First-principles data

crystal & case & theory & remark & outward kinetic energy left to the AlF once it has escaped (estimated after a recoil of 14.15 eV) [eV] & outward kinetic energy left to the AlF once it has escaped (estimated after a recoil of 15.3 eV) [eV] \\
\hline
fluorinated α-Al2O3(0001), with 5.1 terminal F and 5.1 bridging F per nm² & recoil ejection of AlF from the surface, kick along the outward normal to the group AlF as a whole, which has 2 Al-O and 1 Al-F bonds to the surface and whose Al lies 1.61 Å below the highest atom, 1.37 nm² cell at 0 K & r2SCAN molecular dynamics & not checked against measurements & 0.82 & 2.00 \\